Compound	Symmetry	System	Functional	Remark	Result
BN	F-43m	Mg on B's site, charge -1, no free-carrier scattering, 1e20 defects/cm³	r²SCAN + T-matrix and Boltzmann transport	this method missed its lab check on dopants that give free carriers; the defect's scattering is probably a little low	phonon thermal conductivity at 200 K 714 W/(m K); phonon thermal conductivity at 400 K 314 W/(m K); phonon thermal conductivity at 600 K 255 W/(m K)
β-SiC	-	interstitial As atom, defect charge +1, spin moment 2 μ$_B$, concentration 1·10²⁰ cm⁻³, neglecting scattering by free electrons and holes	r²SCAN + T-matrix and Boltzmann transport	this method missed its lab check on dopants that give free carriers; the defect's scattering is probably a little low; leaves out scattering by the defect's spin or reorientation; may not be converged in the phonon mesh	phonon thermal conductivity at 200 K 213 W/(m K); phonon thermal conductivity at 400 K 132 W/(m K); phonon thermal conductivity at 600 K 98.9 W/(m K)
w-AlN	-	substitutional As impurity at the Al site, q = -2, As relaxed off-site, no electron–phonon scattering, defect density 1e20 cm⁻³, isotropic average	r²SCAN + T-matrix and Boltzmann transport	this method missed its lab check on dopants that give free carriers; the defect's scattering is probably a little low	phonon thermal conductivity at 200 K 125 W/(m K); phonon thermal conductivity at 400 K 77.2 W/(m K); phonon thermal conductivity at 600 K 59.3 W/(m K)
cubic diamond (C)	-	interstitial Li atom, charge state +1, free-carrier scattering neglected, defect concentration 1 × 10²⁰ cm⁻³	r²SCAN + T-matrix and Boltzmann transport	this method missed its lab check on dopants that give free carriers	phonon thermal conductivity at 200 K 2960 W/(m K); phonon thermal conductivity at 400 K 892 W/(m K); phonon thermal conductivity at 600 K 619 W/(m K)
tetragonal rutile SnO$_2$	-	substitutional Zr impurity at the Sn site, neutral defects, 1 × 10²⁰ cm⁻³, directionally averaged	r²SCAN + T-matrix and Boltzmann transport	this method missed its lab check	phonon thermal conductivity at 200 K 71.5 W/(m K); phonon thermal conductivity at 400 K 31.3 W/(m K); phonon thermal conductivity at 600 K 20.0 W/(m K)
c-In$_2$O$_3$	-	substitutional La impurity at the In site, 1 × 10²⁰ cm⁻³ neutral defects on C2 indium sites	r²SCAN + T-matrix and Boltzmann transport	this method missed its lab check	phonon thermal conductivity at 200 K 18.9 W/(m K); phonon thermal conductivity at 400 K 8.78 W/(m K); phonon thermal conductivity at 600 K 5.97 W/(m K)
beta-Si$_3$N$_4$	P6$_3$/m	substitutional Sb impurity at the Si site, q = -1, Sb relaxed into a vacancy–Sb_i-like complex, phonon–electron scattering omitted, n$_{def}$ = 1 × 10^20 cm^-3, directional avg.	r²SCAN + T-matrix and Boltzmann transport	this method missed its lab check on dopants that give free carriers; the defect's scattering is probably a little low; this method makes the pure crystal's conductivity far too high	phonon thermal conductivity at 200 K 84.9 W/(m K); phonon thermal conductivity at 400 K 53.1 W/(m K); phonon thermal conductivity at 600 K 40.3 W/(m K)
cubic AlP	-	substitutional B impurity at the Al site, with 1 × 10²⁰ cm⁻³ of charge-neutral defects	r²SCAN + T-matrix and Boltzmann transport	this method missed its lab check	phonon thermal conductivity at 200 K 110 W/(m K); phonon thermal conductivity at 400 K 52.6 W/(m K); phonon thermal conductivity at 600 K 35.1 W/(m K)
GaInZnO$_4$	R3m	substitutional B impurity at the Ga site, ordered structural model, uncharged defects at 1 × 10²⁶ m⁻³, orientation-averaged	PBEsol (partly with r²SCAN force constants) + T-matrix and Boltzmann transport	the same calculation in r2SCAN missed its lab check; the real, disordered material conducts heat much less well	phonon thermal conductivity at 200 K 31.1 W/(m K); phonon thermal conductivity at 400 K 14.1 W/(m K); phonon thermal conductivity at 600 K 9.13 W/(m K)
diamond cubic Si	-	interstitial C atom, with 1 × 10²⁰ cm⁻³ of charge-neutral defects	PBEsol (partly with r²SCAN force constants) + T-matrix and Boltzmann transport	the same calculation in r2SCAN missed its lab check; rough, as its electronic state depends on the k-points; rough, as it relaxed to another structure than r2SCAN's; that move may be an artifact of one k-point; rough, as its distortion may be an artifact of one k-point	phonon thermal conductivity at 200 K 65.2 W/(m K); phonon thermal conductivity at 400 K 39.0 W/(m K); phonon thermal conductivity at 600 K 28.5 W/(m K)
monoclinic Ga$_2$O$_3$	-	vacancy on O's site, orientation-averaged, tetracoordinated oxygen site, charge-neutral, 1×10²⁶ defects/m³	HSE06 (partly with r²SCAN force constants) + T-matrix and Boltzmann transport	the same calculation in r2SCAN missed its lab check; a lower structure may have been missed; this charge state may not be the stable one	phonon thermal conductivity at 200 K 20.9 W/(m K); phonon thermal conductivity at 400 K 10.3 W/(m K); phonon thermal conductivity at 600 K 6.94 W/(m K)
wurtzite ZnO	P63mc	C on Zn's site, charge +2, C relaxed off the site, no free-carrier scattering, 1e20 defects/cm³, averaged over directions	PBEsol (partly with r²SCAN force constants) + T-matrix and Boltzmann transport	the same calculation in r2SCAN missed its lab check on dopants that give free carriers; the defect's scattering is probably a little low; rough, as an atom is too loosely held to be harmonic	phonon thermal conductivity at 200 K 19.6 W/(m K); phonon thermal conductivity at 400 K 12.6 W/(m K); phonon thermal conductivity at 600 K 9.34 W/(m K)
zinc-blende Ge$_{0.5}$Si$_{0.5}$	F-43m	modeled as an ordered crystal	r²SCAN + Boltzmann transport (3- and 4-phonon and isotope scattering)	not checked against measurements; the real, disordered material conducts heat much less well	phonon thermal conductivity at 200 K 193 W/(m K); phonon thermal conductivity at 300 K 128 W/(m K); phonon thermal conductivity at 400 K 95.1 W/(m K); phonon thermal conductivity at 600 K 61.2 W/(m K)
zinc-blende GaAs	F-43m	substitutional P impurity at the Ga site, charge state +2, free-carrier scattering neglected, defect concentration 1 × 10²⁰ cm⁻³	PBEsol (partly with r²SCAN force constants) + T-matrix and Boltzmann transport	the same calculation in r2SCAN missed its lab check on dopants that give free carriers; the defect's scattering is probably a little low	phonon thermal conductivity at 200 K 42.5 W/(m K); phonon thermal conductivity at 400 K 21.2 W/(m K); phonon thermal conductivity at 600 K 13.9 W/(m K)
α-Al2O3	R-3c	Fe on Al's site, charge +2, 3 unpaired electrons, no free-carrier scattering, 1e20 defects/cm³, averaged over directions	HSE06 (partly with r²SCAN force constants) + T-matrix and Boltzmann transport	the same calculation in r2SCAN missed its lab check on dopants that give free carriers; the defect's scattering is probably a little low; leaves out scattering by the defect's spin or reorientation	phonon thermal conductivity at 200 K 56.1 W/(m K); phonon thermal conductivity at 400 K 22.9 W/(m K); phonon thermal conductivity at 600 K 15.1 W/(m K)
alpha-Ge	-	interstitial F atom, charge state -1, free-carrier scattering neglected, defect concentration 1 × 10²⁰ cm⁻³	HSE06 (partly with r²SCAN force constants) + T-matrix and Boltzmann transport	the same calculation in r2SCAN missed its lab check on dopants that give free carriers	phonon thermal conductivity at 200 K 81.5 W/(m K); phonon thermal conductivity at 400 K 40.9 W/(m K); phonon thermal conductivity at 600 K 27.2 W/(m K)
wurtzite GaN	P6$_3$mc	interstitial Mg atom, q = +2, defect density 1×10²⁰ cm⁻³, without phonon-carrier scattering, orientational average	HSE06 (partly with r²SCAN force constants) + T-matrix and Boltzmann transport	the same calculation in r2SCAN missed its lab check on dopants that give free carriers; the defect's scattering is probably a little low	phonon thermal conductivity at 200 K 199 W/(m K); phonon thermal conductivity at 400 K 93.1 W/(m K); phonon thermal conductivity at 600 K 63.8 W/(m K)
zinc-blende GaSb	F-43m	C on Ga's site, charge +1, no free-carrier scattering, 1e20 defects/cm³	r²SCAN + T-matrix and Boltzmann transport	this method missed its lab check on dopants that give free carriers; the defect's scattering is probably a little low	phonon thermal conductivity at 200 K 37.2 W/(m K); phonon thermal conductivity at 400 K 19.5 W/(m K); phonon thermal conductivity at 600 K 12.8 W/(m K)
B3 AlSb	-	substitutional N impurity at the Sb site, with 1 × 10²⁰ cm⁻³ of charge-neutral defects	r²SCAN + T-matrix and Boltzmann transport	this method missed its lab check	phonon thermal conductivity at 200 K 34.9 W/(m K); phonon thermal conductivity at 400 K 20.1 W/(m K); phonon thermal conductivity at 600 K 14.5 W/(m K)
cubic InP	F-43m	substitutional C impurity at the In site, charge state +1, free-carrier scattering neglected, defect concentration 1 × 10²⁰ cm⁻³	HSE06 (partly with r²SCAN force constants) + T-matrix and Boltzmann transport	the same calculation in r2SCAN missed its lab check on dopants that give free carriers; the defect's scattering is probably a little low	phonon thermal conductivity at 200 K 37.3 W/(m K); phonon thermal conductivity at 400 K 21.9 W/(m K); phonon thermal conductivity at 600 K 15.7 W/(m K)
zinc-blende BP	F-43m	Ga on B's site, neutral, 1e20 defects/cm³	r²SCAN + T-matrix and Boltzmann transport	this method missed its lab check	phonon thermal conductivity at 200 K 263 W/(m K); phonon thermal conductivity at 400 K 126 W/(m K); phonon thermal conductivity at 600 K 89.5 W/(m K)